{"compound": "zirconium dioxide", "space_group": "Pca2_1", "system": "iron substituting for zirconium", "method": "r²SCAN with HSE06 band edges", "transition level above valence band (+1/0) [eV]": 1.27, "transition level below conduction band (+1/0) [eV]": 4.22, "transition level above valence band (0/-1) [eV]": 1.40, "transition level below conduction band (0/-1) [eV]": 4.10, "transition level above valence band (-1/-2) [eV]": 3.58, "transition level below conduction band (-1/-2) [eV]": 1.92}
{"compound": "beta-HfMo2O8", "space_group": "C2/c", "system": "Fe on Hf's site", "method": "hybrid DFT (HSE06)", "remark": "further charges may be stable", "transition level above valence band (+2/-1) [eV]": 0.46, "transition level below conduction band (+2/-1) [eV]": 3.92, "transition level above valence band (-1/-2) [eV]": 3.51, "transition level below conduction band (-1/-2) [eV]": 0.86}
{"compound": "Ag10Si4O13", "space_group": "P-1", "system": "chlorine substituting for oxygen, site 2i at 0.18 0.12 0.22", "method": "hybrid DFT (HSE06)", "transition level above valence band (+1/0) [eV]": 1.58, "transition level below conduction band (+1/0) [eV]": 0.05}
{"compound": "K2Ca6Si4O15", "space_group": "P2/c", "system": "fluorine substituting for oxygen, site 4g at 0.29 0.49 0.99", "method": "hybrid DFT (HSE06)", "transition level above valence band (+1/-1) [eV]": 5.55, "transition level below conduction band (+1/-1) [eV]": 1.11}
{"compound": "vanadium(V) oxide", "space_group": "C2/m", "system": "oxygen vacancy, site 4i at 0.15 0 0.48", "method": "hybrid DFT (HSE06)", "remark": "further charges may be stable", "transition level above valence band (+2/+1) [eV]": 1.97, "transition level below conduction band (+2/+1) [eV]": 1.16}
{"compound": "lanthanum gallium nitride (La2GaN3)", "space_group": "C2/c", "system": "gallium vacancy", "method": "hybrid DFT (HSE06)", "remark": "further charges may be stable", "transition level above valence band (+3/-3) [eV]": 1.25, "transition level below conduction band (+3/-3) [eV]": 1.37}
{"compound": "Ag2AlBS4", "space_group": "I-4", "system": "Sr on Ag's site, site 2c at 0 0.5 0.25", "method": "hybrid DFT (HSE06)", "transition level above valence band (+1/-1) [eV]": 2.97, "transition level below conduction band (+1/-1) [eV]": 0.25}
{"compound": "barium magnesium gallium phosphide (Ba2MgGa2P4)", "space_group": "C2/m", "system": "silicon substituting for gallium", "method": "hybrid DFT (HSE06)", "transition level above valence band (+1/0) [eV]": 0.90, "transition level below conduction band (+1/0) [eV]": 0.01}
{"compound": "tetragonal BiOCl", "space_group": "P4/nmm", "system": "O vacancy", "method": "hybrid DFT (HSE06)", "transition level above valence band (+2/0) [eV]": 2.50, "transition level below conduction band (+2/0) [eV]": 1.08}
{"compound": "GaAl3P4", "space_group": "P-43m", "system": "P vacancy", "method": "hybrid DFT (HSE06)", "remark": "further charges may be stable", "transition level above valence band (+3/+1) [eV]": 0.45, "transition level below conduction band (+3/+1) [eV]": 1.86, "transition level above valence band (+1/-1) [eV]": 1.58, "transition level below conduction band (+1/-1) [eV]": 0.74}
{"compound": "hexagonal tungsten disilicide", "system": "indium substituting for silicon", "method": "DD-RSH-CAM", "transition level above valence band (0/-1) [eV]": 0.00, "transition level below conduction band (0/-1) [eV]": 0.26}
{"compound": "gallium aluminum oxide (GaAlO3)", "space_group": "Pna2_1", "system": "aluminum vacancy, site 4a at 0.19 0.16 0.41", "method": "hybrid DFT (HSE06)", "transition level above valence band (-2/-3) [eV]": 2.39, "transition level below conduction band (-2/-3) [eV]": 2.89}